Calculated properties

## MnPt1−xIrx (x = 0.5) (P4/mmm), substitutionally disordered alloy
DFT (r2SCAN) results
mixing energy: 33.4 meV/atom
interaction parameter: 0.267 eV per shared site
net spin moment: 0.00 μB/atom
density: 14.59 g/cm³
volume above Vegard's law: 0.2 %